First-principles data

Within PBEsol, the (100) surface of MoGeSi (I4mm) (8.2 Å film) is found to have a N(E) within ~0.2 eV of EF of 0.661 states/eV per atom. Within r2SCAN, Ni₂GeSi (Pmm2, #25) is found to have a N(E) within ~0.2 eV of EF of 0.300 states/eV per atom and a Fermi velocity averaged over the Fermi surface of 6.051 10⁵ m/s. Within PBE, the (110) surface of tetra-auricupride (AuCu) (8.0 Å film) is found to have a N(E) within ~0.2 eV of EF of 0.256 states/eV per atom. A thin (110)-oriented layer of CuSn₄ intermetallic (about 8 Å thick, with In for the outermost Sn) was studied in PBEsol (remark: doubtful), where its N(E) within ~0.2 eV of EF equals 0.427 states/eV per atom. The (11-20) surface of TiNbC (P3m1) (6.1 Å film) was studied in PBEsol, where its N(E) within ~0.2 eV of EF equals 0.852 states/eV per atom. Within PBEsol, the (100) surface of TaWMoSi6 (Fmm2) (4.6 Å film) is found to have a N(E) within ~0.2 eV of EF of 0.645 states/eV per atom. The (11-20) surface of MnCo intermetallic (P-6m2, #187) (3.7 Å film) was studied in PBEsol (remark: doubtful), where its N(E) within ~0.2 eV of EF equals 2.263 states/eV per atom. VAl (P4/mmm) was studied in PBE, where its N(E) within ~0.2 eV of EF equals 0.727 states/eV per atom and its Fermi velocity averaged over the Fermi surface equals 3.577 10⁵ m/s. Within PW91, the (010) surface of HfTiN2 (Pmmn) (8.8 Å film) is found to have a N(E) within ~0.2 eV of EF of 0.445 states/eV per atom. A 2D form of 1T-TiSe₂ (2 layers) was studied in LDA (VWN), where its N(E) within ~0.2 eV of EF equals 0.310 states/eV per atom. The (100) surface of MgSc₂Ga₂ intermetallic (P4/mbm, #127) (7.2 Å film) was studied in PBEsol, where its N(E) within ~0.2 eV of EF equals 1.015 states/eV per atom. The (10-10) surface of hafnium titanium nitride (HfTi₂N₃) (P-3m1, #164) (10.6 Å film) was studied in LDA, where its N(E) within ~0.2 eV of EF equals 0.455 states/eV per atom.